When an O atom (of a hydroxyl; neighbours Ga at 2.00 Å (which has 4 O), Zn at 2.04 Å (4 O), Zn at 2.10 Å (4 O); H at 0.983 Å; 0.98 Å from the defect) at interstitial H (charge +1; as a hydroxyl; nearest metals Ga at 2.4 Å, Zn at 2.4 Å, Zn at 2.6 Å, Zn at 2.9 Å and Zn at 3.2 Å) in a-InGaZnO<sub>4</sub> obtained at a quenching rate of 270 K ps⁻¹ is calculated with r2SCAN ΔSCF (remark: a learned potential made the glass; without the cell's charged background, about 0.2 eV higher per unit of positive charge), the O 1s core-level shift (CLS) from the mean O binding energy in the pristine film is 2.02 eV. When an O atom (in a molecule with no bond to the surface; bonded to C; accepting an H bond from O) of intact adsorbed acetic acid on α-cristobalite SiO<sub>2</sub> (101) with a trimethylsiloxy grafting density of 2.4 nm⁻² and a surface OH density of 2.4 nm⁻² (coverage 0.61 × 10¹⁴ cm⁻²) is calculated with HSE06 ΔSCF on r2SCAN+rVV10 geometries (remark: not checked against measurements; one of several forms of this termination; at best metastable, as a reacted form is lower), the O 1s core-level shift (CLS) from the line of O bound to C in gas-phase AcOH is -1.09 eV.